DFT results

Ag7Ga2Al2 intermetallic (Imm2, #44)
functional: r²SCAN
ε′(633 nm): -8.0
imaginary permittivity ε″ at 633 nm: 17

NiAsO4 (I41md)
functional: r2SCAN+U
incompressibility: 190 GPa